Zn2(SO4)S (space group Cc) was studied in r²SCAN, where its net magnetization equals 0.00 μB/atom. Within r²SCAN, Ba3Ga2Si2 (space group Immm) is found to have a formation enthalpy of -0.56 eV/atom.